When an O atom (bonded to 3 Ga at 1.88 to 2.00 Å; 2.9 Å from the defect's centre; 4.8 Å into the amorphous InGaZnO4 from the interface) at an O vacancy (charge 0; 6.5 Å into the amorphous InGaZnO4 from the interface) in a stack of amorphous HfO2 on an amorphous InGaZnO4 substrate is calculated with PBEsol ΔSCF on HSE06 geometries (remark: atoms' shifts narrowly missed their lab check; one small model of the interface), the O 1s XPS peak shift toward higher binding energy from the average position inside the amorphous InGaZnO4 before the defect is introduced is 0.65 eV, the initial-state contribution to the O 1s core-level shift relative to the mean line position inside defect-free amorphous InGaZnO4 is 0.69 eV and the final-state contribution to the O 1s core-level shift relative to the mean line inside defect-free amorphous InGaZnO4 is -0.04 eV.